Calculated properties

DD-r2SCAN gives a rhenium substitutional on gallium in cubic GaP (global-minimum configuration found for each charge state) (remark: not checked against measurements) an isotropic principal value of the elastic dipole (positive if it expands the crystal) (charge +1, Fermi level at the valence band top) of 0.5 eV.